Sc2AgAu in P4/mmm; r2SCAN; highest NQR line (Au): 37.0 MHz
ScHfZn2 in P4/mmm; r2SCAN; highest NQR line (Hf): 94.3 MHz; field gradient Vzz (Zn): 0.28 ×10²¹ V/m²; field gradient's asymmetry (Zn): 0.78; highest NQR line (Zn): 0.225 MHz
Mg3GeI8 in R-3m; r2SCAN+rVV10; highest NQR line (Ge): 0.034 MHz
Sc3AuZn2 in P-3m1; r2SCAN; highest NQR line (Zn): 0.036 MHz
hexagonal Y3Mg2Au3 intermetallic in P6_3/mcm; r2SCAN; highest NQR line (Au): 60.2 MHz